First-principles data

r²SCAN run on interstitial hydrogen in amorphous InGaZnO4, in charge state -1, bonded as H–O(Zn)(In)2 with O–Zn 2.04 Å and O–In 2.29, 2.45 Å, next O 1.78 Å from H (remark: a learned potential made the glass; this method's wavenumbers just missed their lab check) finished: harmonic vibrational frequency of the O-H stretch = 3322 cm⁻¹, d(O–H) = 0.986 Å, net atomic charge of H from Bader analysis = 0.61 e
HSE run on aluminum nitride (AlN), N-site As (As_{N}), charge +2, spin 1, about Cs symmetry, nucleus: N with 4 Al at 1.86 to 1.92 Å, 3.01 Å from the atom with the most spin, mean of 2 alike finished: smallest-magnitude principal value of the ¹⁴N hyperfine tensor = 2.74 MHz, nitrogen-14 hyperfine interaction tensor eigenvalue with the middle absolute value = 2.78 MHz, largest-magnitude principal value of the ¹⁴N hyperfine tensor = 11.5 MHz, core contribution to A_iso(¹⁴N) = -2.78 MHz
TASK on r²SCAN geometries run on Ga-doped ZnO (P63mc, 2.08% of Zn sites substituted, 8.8×10²⁰ cm⁻³), neutral dopants on a regular lattice, r2SCAN cell of the dopant-free crystal, SOC off (remark: not checked against measurements) finished: Fermi energy above the conduction band edge for jellium doping of the pure host to the same electron density = 0.987 eV
transition-state theory on r²SCAN+rVV10 run on bare W(110), reaction Hf(NEtMe)4 → C12H31HfN4* + H* (by C-H scission; Hf(NEtMe)4 = tetrakis(ethylmethylamido)hafnium) at a full inhibitor layer of acetylacetone (enol) (bound by Hacac → C5H7O2* + ½ H2; 2.7 per nm²), less one molecule per cell,, 1.48 nm² cell, gas at 10 Pa (remark: not checked against measurements; an unconfirmed saddle; other bonds change too; with estimated vibrations) finished: log10 of the reverse rate constant in s⁻¹ at 250 °C = 2.4
r²SCAN-D4/SMD//B3LYP-D4 with 12 explicit outer waters run on dissociation of aqueous [MnO2(OH)2] into H⁺ and [MnO3(OH)]⁻ (remark: the same calculation in ωB97M-V/SMD missed its lab check; the method's mean absolute error on like measurements is 2.6 log units; a relaxation didn't converge) finished: pK_a at 25 °C = 0.9
ωB97M-V/SMD//B3LYP-D4 with 12 explicit outer waters and a learned potential's vibrations run on aqueous conversion of [Co(C2HO4)(H2O)5]⁺ (octahedral, quartet, ligand bound by 1 carboxyl O, protonated at carboxyl O) to [Co(C2HO4)(H2O)4]⁺ (octahedral, quartet, ligand bound by 2 carboxyl O, protonated at carboxyl O), balanced by liquid water; ligand, in any protonation state: oxalate (remark: not checked against measurements; unsure by about 10 kJ/mol) finished: standard-state Gibbs free energy change (25 °C) = 2.0 kJ/mol
r²SCAN+rVV10 run on non-crystalline ZrO2, one Ne atom (remark: not checked against measurements; a learned potential made the glass) finished: overall permeation barrier along the optimal minimum-energy path (MEP) through the glass, referenced to the isolated gas species (5-cell median) = 2.98 eV, permeation barrier including zero-point energy, from the gas phase to the top of the easiest path through the glass (median over 5 cells) = 3.03 eV, 5-cell median of the bottleneck energy on the easiest diffusion path through the glass, relative to the most stable site = 2.48 eV, median ZPE-corrected diffusion barrier over 5 cells, from the most stable site to the highest point of the easiest path through the amorphous network = 2.49 eV
r²SCAN on PBEsol geometries run on Ta (space group Im-3m), randomly placed interstitial H atoms, 6.0 per 100 lattice sites finished: estimated relative weight of Ta states in the Fermi-level PDOS = 100 %, estimated relative weight of H states in the Fermi-level PDOS = 0.0 %
GGA-PBEsol run on Mn diffusion along the Σ9 (221)[1-10] STGB in fcc Cu (remark: the same calculation in r2SCAN missed its lab check) finished: substitutional Mn energy relative to the most stable Mn site there = 0.00 eV, excess energy of the Mn_Cu–V_Cu defect complex over the most favorable Mn state there = 0.37 eV, interstitial or interstitialcy Mn defect energy, with the most stable Mn state there as zero = 0.92 eV
r²SCAN ΔSCF run on CuAu-I ordered InGaAs2 (space group P-4m2), In on As's site, In and Ga in alternate (001) planes (the real alloy is mostly random), charge 0, atom: In with 2 Ga at 2.53 Å and 2 In at 2.86 Å, part of the defect (remark: such values missed their lab check, which had only other elements; one k-point can split like atoms by about 0.3 eV) finished: initial-state contribution to the In 3d core-level shift relative to the perfect crystal = -0.18 eV
RPBE//rev-vdW-DF2 run on surface reaction Ir(cyclo[CCH2CH2CHCHCH2CH2CH])_ads → Ir_ads + cyclo[CCH2CH2CHCHCH2CH2CH]_ads on Ir(111) (remark: the barrier may be too low, as DFT didn't follow the whole path; a much lower path may exist; DFT didn't follow the whole path) finished: forward activation barrier from the adsorbed reactant = 1.99 eV
GGA-PBEsol run on Ta3B4 (space group Immm), r2SCAN structure, axes a < b < c finished: average carrier speed at the Fermi level = 7.72 ×10⁵ m/s
HSE run on zinc-blende Si0.5Ge0.5 (space group F-43m), interstitial H atom (H_{i}), chemically ordered alloy, total spin moment of 0 μ_B in the +1 charge state and 1 μ_B in the 0 charge state, with the 0 state in a metastable geometry (remark: one charge is never the lowest (negative U); such values missed their lab check) finished: energy released on relaxing charge state +1 from the equilibrium geometry of charge state 0 to its own = 0.08 eV, Huang–Rhys factor in charge state +1, starting from the geometry of charge state 0 = 3.3, effective vibrational energy ħΩ of the charge +1 state along the +1/0 configuration coordinate = 23 meV, energy released on relaxing charge state 0 from the equilibrium geometry of charge state +1 to its own = 0.06 eV, Huang–Rhys factor in charge state 0, starting from the geometry of charge state +1 = 3.1, effective vibrational energy ħΩ of the charge 0 state along the +1/0 configuration coordinate = 19 meV
RPBE run on O diffusion in bulk hcp Ru (remark: the same calculation in r2SCAN missed its lab check) finished: migration barrier of the interstitial O = 0.99 eV
ωB97M-V//r²SCAN+rVV10 run on methylated amorphous SiO2 (a model of SiOCH), with 2.8 Si-CH3 and 1.4 OH per nm², carrying the product of O-H* + Ru(tmm)(CO)3 → O-Ru(CO)3(tmm·H)*, reaction Ru(CO)3(tmm·H)* + H2 → RuH(CO)3* + tmm·H2, simulation cell cross-section 1.45 nm² (remark: not checked against measurements; one patch of a glass that a learned potential made; the precursor's own reaction is doubtful; the slab may have a lower form) finished: activation energy Ea referenced to the adsorbed state = 1.44 eV, ΔETS (vs. separated reactants) = 1.36 eV, ΔEr for forming the adsorbed products from the non-interacting reactants = -0.81 eV, E(separated products) − E(separated reactants) = 0.72 eV, annealed-surface reaction energy, separated reactants to separated products = 0.57 eV, gaseous product desorption energy = 1.53 eV
r²SCAN-D4//ωB97X-D3(BJ) run on gas-phase dissociation SiMe2(OSiMe3)2 → (CH3)3SiOSi(CH3)OSi(CH3)3 + CH3, parent molecule: octamethyltrisiloxane (remark: not checked against measurements) finished: bond dissociation energy (BDE) at 0 K = 3.73 eV
r²SCAN run on α-Al2O3, complex of Al-site Mg and an O vacancy defect (Mg_{Al}–v_{O}), charge state +1 finished: Bader partial charge q on one oxygen atom lying 4.5 Å from the defect center = -1.67 e
ωB97M-V/SMD//B3LYP-D4 with 12 explicit outer waters run on H⁺ dissociation from aqueous [SbCl(OH)5]⁻ to form [SbOCl(OH)4]²⁻ (remark: this method missed its lab check; the method's mean absolute error on like measurements is 1.6 log units) finished: pK_a at 25 °C = 13.1, standard Gibbs energy of reaction (ΔrG°) at 25 °C = 74.7 kJ/mol
rev-vdW-DF2 run on the reaction Rh(acac)(cod)* → Rh(cyclo[CH2CH2CHCHCH2CHCHCH])(acac)* + H* on Rh(111) precovered with 0.6 acac per nm², 1.57 nm² cell, acac: acetylacetonate, cod: 1,5-cyclooctadiene finished: transition-state C–H bond length for the bond being broken = 1.18 Å, abs(ν_imag) at the TS, rigid slab = 249 cm⁻¹, net QTAIM charge on the adsorbate in the transition state = -0.21 e, ZPE(TS) − ZPE(reactant state) = -0.12 eV
CCSD(T)//ωB97X-D3(BJ) run on gas-phase dissociative ionization e⁻ + CHCl=CHCl → CHCl⁺ + CHCl + 2 e⁻, parent molecule: (Z)-1,2-dichloroethylene (remark: a ground state's spin is unsure; spin-contaminated) finished: thermochemical threshold Eth(0 K) = 15.71 eV
B2GP-PLYP-D3(BJ)//ωB97X-D3(BJ) run on gas-phase dissociative electron attachment e⁻ + AlH(NEt2) → AlH + NEt2⁻ (remark: not checked against measurements) finished: thermochemical threshold Eth(0 K) = 1.83 eV
r²SCAN+rVV10 on rescaled rev-vdW-DF2 geometries run on W substituting for one Si atom in the topmost atomic layer of Si-terminated C54 TiSi2(111), crystal axes a, b, c in order of increasing length (remark: the same calculation in rev-vdW-DF2 missed its lab check on pure metals; the clean surface is partly reconstructed) finished: substitution energy of W for Si relative to bulk W and bulk Si = 2.76 eV, energy of the impurity at this site relative to the same kind of site 4.4 Å deep (negative means more stable here) = 0.74 eV
r²SCAN run on amorphous In2O3 (a-In2O3), In atom (bonded to 5 O; 3.05 Å from the defect) at interstitial H (charge +1; as a hydroxyl; nearest metals In at 2.7 Å, In at 2.7 Å, In at 2.8 Å, In at 3.1 Å and In at 3.3 Å) (remark: such values missed their lab check, which had only other elements; a learned potential made the glass; includes a lasting rearrangement of the glass) finished: ¹¹⁵In NQCC (C_Q) = -194 MHz, EFG asymmetry parameter η = 0.78
optB88-vdW//rev-vdW-DF2 run on the reaction SiF4* → SiF3* + F* on Mo/Si-terminated tetragonal MoSi2(110) (remark: the same calculation in rev-vdW-DF2 missed its lab check; DFT didn't follow the whole path) finished: forward activation barrier from the adsorbed reactant = 0.48 eV, ETS − E(gas-phase reactant) = 0.13 eV